Computed values

At the ωB97X-D3(BJ) level, gaseous W(CO)4(thf)⁺ (doublet, cation of: tetracarbonyl(tetrahydrofuran)tungsten) shows a length of the shortest bond between central W and ligand C of 2.016 Å, a longest centre–ligand distance r_max(W–C) of 2.070 Å, a distance from central W to ligand O of 2.117 Å, a minimum bond angle θ(C–W–C) of 87 degrees, a widest C–W–C angle of 178 degrees and a min ∠C-W-O of 91 degrees.